Simulation summary

AuCrS4 (space group P2/m) / r2SCAN (remark: may be too low, without LO-TO splitting) / maximum phonon wavenumber: 459 1/cm
Na2ZnB6O11 (space group C2/c) / r2SCAN / maximum phonon wavenumber: 1544 1/cm / highest long-wavelength LO phonon frequency ω_LO: 1543 1/cm / mean vibrational frequency: 608 1/cm / T_D derived from the average phonon frequency: 1166 K / largest phonon band gap: 121 1/cm / vibrational zero-point energy: 113.0 meV/atom
Mn2GaCr3Se8 (space group R-3m) / r2SCAN / maximum phonon wavenumber: 284 1/cm / mean vibrational frequency: 169 1/cm / T_D derived from the average phonon frequency: 325 K / largest phonon band gap: 0 1/cm / vibrational zero-point energy: 31.5 meV/atom / specific heat at constant volume at 298 K: 0.339 J/(g K)
ZrCu2Zn (space group Fm-3m) / r2SCAN / maximum phonon wavenumber: 231 1/cm / mean vibrational frequency: 148 1/cm / T_D derived from the average phonon frequency: 284 K / largest phonon band gap: 11 1/cm / vibrational zero-point energy: 27.5 meV/atom / specific heat at constant volume at 298 K: 0.335 J/(g K)
BiFeO4 (space group I4_1md) / r²SCAN+U (remark: may be too low, without LO-TO splitting) / maximum phonon wavenumber: 689 1/cm
Sr2ZnSbP (space group P21/m) / r²SCAN+rVV10 / maximum phonon wavenumber: 388 1/cm / highest long-wavelength LO phonon frequency ω_LO: 388 1/cm / mean vibrational frequency: 139 1/cm / T_D derived from the average phonon frequency: 267 K / largest phonon band gap: 99 1/cm / vibrational zero-point energy: 25.9 meV/atom
CuTaS3 (space group Pnma) / r2SCAN / maximum phonon wavenumber: 433 1/cm / highest long-wavelength LO phonon frequency ω_LO: 433 1/cm / mean vibrational frequency: 224 1/cm / T_D derived from the average phonon frequency: 430 K / largest phonon band gap: 31 1/cm / vibrational zero-point energy: 41.7 meV/atom
stibiocolumbite (NbSbO4) / r2SCAN / maximum phonon wavenumber: 908 1/cm / highest long-wavelength LO phonon frequency ω_LO: 908 1/cm / mean vibrational frequency: 345 1/cm / T_D derived from the average phonon frequency: 662 K / largest phonon band gap: 42 1/cm / vibrational zero-point energy: 64.1 meV/atom
NbMnGe (space group P-62m) / r2SCAN / maximum phonon wavenumber: 331 1/cm / mean vibrational frequency: 194 1/cm / T_D derived from the average phonon frequency: 372 K / largest phonon band gap: 0 1/cm / vibrational zero-point energy: 36.1 meV/atom / specific heat at constant volume at 298 K: 0.314 J/(g K)
In4AsP3 (space group Amm2) / r²SCAN+rVV10 / maximum phonon wavenumber: 338 1/cm / highest long-wavelength LO phonon frequency ω_LO: 335 1/cm / mean vibrational frequency: 192 1/cm / T_D derived from the average phonon frequency: 368 K / largest phonon band gap: 64 1/cm / vibrational zero-point energy: 35.6 meV/atom
YAgTeSe (space group P2_1) / r²SCAN+rVV10 / maximum phonon wavenumber: 218 1/cm / highest long-wavelength LO phonon frequency ω_LO: 218 1/cm / mean vibrational frequency: 110 1/cm / T_D derived from the average phonon frequency: 212 K / largest phonon band gap: 0 1/cm / vibrational zero-point energy: 20.5 meV/atom
SrMg5Sb4 (space group P-3m1) / r²SCAN+rVV10 / maximum phonon wavenumber: 295 1/cm / highest long-wavelength LO phonon frequency ω_LO: 263 1/cm / mean vibrational frequency: 151 1/cm / T_D derived from the average phonon frequency: 290 K / largest phonon band gap: 0 1/cm / vibrational zero-point energy: 28.1 meV/atom
BaSeS2 (space group P-42_1m) / r²SCAN+rVV10 / maximum phonon wavenumber: 378 1/cm / highest long-wavelength LO phonon frequency ω_LO: 377 1/cm / mean vibrational frequency: 165 1/cm / T_D derived from the average phonon frequency: 317 K / largest phonon band gap: 124 1/cm / vibrational zero-point energy: 30.7 meV/atom
SrInAs (space group Pnma) / r²SCAN+rVV10 (remark: may be too low, without LO-TO splitting) / maximum phonon wavenumber: 214 1/cm
BaLa2S4 (space group I-42d) / r²SCAN+rVV10 / maximum phonon wavenumber: 304 1/cm / highest long-wavelength LO phonon frequency ω_LO: 304 1/cm / mean vibrational frequency: 164 1/cm / T_D derived from the average phonon frequency: 315 K / largest phonon band gap: 6 1/cm / vibrational zero-point energy: 30.6 meV/atom
CaMgAu (space group Pnma) / r2SCAN / maximum phonon wavenumber: 245 1/cm / mean vibrational frequency: 141 1/cm / T_D derived from the average phonon frequency: 270 K / largest phonon band gap: 35 1/cm / vibrational zero-point energy: 26.2 meV/atom / specific heat at constant volume at 298 K: 0.273 J/(g K)